formula	space group	system	theory	remark	result
Ta2W3Mo2	No. 166	+1% biaxial strain in the (0001) plane	PET-MAD-S 1.6 (machine-learned potential)	-	energy relative to the unstrained cell 3.651 meV/atom; mean in-plane stress, positive in tension 3.524 GPa
Y2Pd3ZnSi4	No. 115	+2% biaxial strain in the (001) plane, other dimensions held	PET-OMAD-S (machine-learned potential)	-	energy relative to the unstrained cell 10.03 meV/atom; mean in-plane stress, positive in tension 4.599 GPa
Ca2LaInS4	No. 10	+2.4% biaxial strain in the (001) plane	SCAN+rVV10	-	energy relative to the unstrained cell 6.682 meV/atom; mean in-plane stress, positive in tension 1.728 GPa
ZrNi2In5	No. 139	+1.5% biaxial strain in the (001) plane	PET-MAD-S 1.6 (machine-learned potential)	-	energy relative to the unstrained cell 3.613 meV/atom; mean in-plane stress, positive in tension 2.047 GPa
LaY2B6	R-3m	+1% biaxial strain in the (0001) plane	PET-OMat-S (machine-learned potential)	-	energy relative to the unstrained cell 1.104 meV/atom; mean in-plane stress, positive in tension 1.504 GPa
6H-ZnS	P63mc	+1% biaxial strain in the (10-10) plane	PBEsol	-	energy relative to the unstrained cell 1.358 meV/atom; mean in-plane stress, positive in tension 1.371 GPa
TiZr3SSe7	P3m1	+3.6% biaxial strain in the (0001) plane, other dimensions held	rVV10	doubtful: two programs disagree under rVV10	energy relative to the unstrained cell 24.53 meV/atom
Ti5Co4Al	No. 123	-1% biaxial strain in the (110) plane	PET-OMat-S (machine-learned potential)	-	energy relative to the unstrained cell 1.926 meV/atom; mean in-plane stress, positive in tension -2.262 GPa
Ba2ZnF6	No. 139	-3% biaxial strain in the (110) plane, other dimensions held	AM05	-	energy relative to the unstrained cell 14.23 meV/atom; mean in-plane stress, positive in tension -5.524 GPa
GeS2	No. 122	+3% uniaxial strain along [001], other dimensions held	PET-OMat-S (machine-learned potential)	-	energy relative to the unstrained cell 2.474 meV/atom; uniaxial stress, positive in tension 1.032 GPa
Cu2Sb-type MnAlGe	P4/nmm	+0.5% uniaxial strain along [100]	r2SCAN	doubtful	energy relative to the unstrained cell 0.131 meV/atom; uniaxial stress, positive in tension 0.614 GPa
Hf2ZrSn2Se10	P-3m1	+2% biaxial strain in the (0001) plane, other dimensions held	rev-vdW-DF2	-	energy relative to the unstrained cell 7.984 meV/atom; mean in-plane stress, positive in tension 2.455 GPa